Calculated properties

Crystal & Symmetry & Theory & Remark & Energy of mixing from Sc3YN4 and In3YN4 in the P21/m structure [meV/atom] \\
\hline
ScIn5Y2N8 & Pm & optB88-vdW & doubtful: it includes the strain energy of another functional's geometry & 16.18 \\